Computed values

| Crystal | Symmetry | Functional | Superconducting temperature by isotropic Eliashberg theory [K] | lab value |
|---|---|---|---|---|
| cubic La3Th | Pm-3m, no. 221 | isotropic Eliashberg theory in PBEsol | 13.7 | - |
| rhombohedral CaLa3P2Te2 | R-3m, no. 166 | isotropic Eliashberg theory in PBEsol | 0.0 | - |
| trigonal MgAl2Si2 | P-3m1, no. 164 | isotropic Eliashberg theory in PBEsol | 0.2 | - |
| orthorhombic CuTeSe | Pmn2_1, no. 31 | isotropic Eliashberg theory in PBEsol | 1.6 | CuTeSe (phase not stated): superconducting temperature = 2 K |
| orthorhombic HfGe2 | Cmcm, no. 63 | isotropic Eliashberg theory in PBEsol | 0.0 | superconducting temperature = 2.2 K |
| cubic LiSc2Os | Fm-3m, no. 225 | isotropic Eliashberg theory in PBEsol | 0.1 | - |
| tetragonal ZrRu2Si2 | I4/mmm, no. 139 | isotropic Eliashberg theory in PBEsol | 0.3 | - |
| cubic LiTiAl6 | Fm-3m, no. 225 | isotropic Eliashberg theory in PBEsol | 0.0 | - |